Simulation summary

Compound & Symmetry & Case & Theory & Theoretical electronic band gap [eV] \\
\hline
Ti$_2$Fe$_3$Pt$_4$ & C2/m & - & HISS & 0.00 \\
SrRhPdP$_2$ & I$\bar{4}$m2 & (100) slab, d$_{slab}$ = 6.2 Å & r2SCAN+rVV10 & 0.00 \\
KCdSbCl6 & P312 & (11-20) surface, 10.3 Å film & HSE & 4.37 \\
Ba2CaCu2ZnO6 & P4/mmm & (101) surface, 7.3 Å film & GGA-PBEsol & 0.00 \\
Ti$_2$NbCN$_2$ & I4/mmm & (110) slab, d$_{slab}$ = 8.6 Å & HSE12 & 0.00 \\
CoGa$_2$ & Fddd & - & HSE & 0.00 \\
Ba$_6$CaMg & - & (100) film, ~10 Å thick ({110} of the parent tetragonal lattice), outermost Ca replaced by Li & HSE & 0.00 \\
Ti2Cr2C3 & C2/m & (001) surface, 9.6 Å film & PBEsol+DMFT & 0.00 \\
Sc$_4$TeSe$_3$ & Pm$\bar{3}$m & - & r²SCAN & 0.00 \\
Ag4SbSe4 & C2/m & (110) surface, 14.7 Å film & HSE & 0.00 \\
WMoSSe$_3$ & P2/m & - & optB86b-vdW & 0.86 \\
Ti$_2$MoAl$_3$ & Cmmm & - & HSE & 0.00 \\
Pd$_5$Au$_2$Sb & I4/mmm & (100) slab, d$_{slab}$ = 6.1 Å & HSE & 0.00 \\
HfZr$_5$Ru$_4$ & P4/mmm & (110) slab, d$_{slab}$ = 4.6 Å & GGA-PBEsol & 0.00 \\
Mg$_7$Sn & I4/mmm & (100) slab, d$_{slab}$ = 11.2 Å & HSE & 0.00 \\
ScAgCr$_2$O$_8$ & I$\bar{4}$m2 & - & r²SCAN & 0.68 \\